Computed values

formula & system & theory & result \\
\hline
gaseous SbMe2(OiPr) & name: isopropoxodimethylantimony & ωB97X-D3(BJ) & Sb Hirshfeld charge 0.37 e; net charge on each methyl ligand from Hirshfeld population analysis -0.09 e; net Hirshfeld charge on the OiPr ligand -0.21 e \\
gaseous SbCl3(SMe2)⁻ & doublet, anion of: trichloro(dimethyl sulfide)antimony & ωB97X-D3(BJ) & Sb Hirshfeld charge 0.23 e; least positive Hirshfeld charge at a single Cl center -0.45 e; maximum Hirshfeld partial charge among the Cl atoms -0.31 e; total Hirshfeld charge on the Me₂S ligand -0.03 e; Hirshfeld spin on Sb 0.79; minimum Cl atomic spin population (Hirshfeld) 0.05 \\